formula; case; method; remark; formed Ge-Si bond length in the final state (FS) [Å]; formed H-Si bond length in the final state (FS) [Å]
clean Si(001)-(2×1) surface; reaction GeH4(g) → GeH3* + H* (dissociative adsorption) at facing atoms of two dimer rows (bare Si and bare Si), 2.36 nm² cell; r2SCAN+rVV10; a state with two lone dangling bonds may have a lower, spin-polarized form; 2.38; 1.49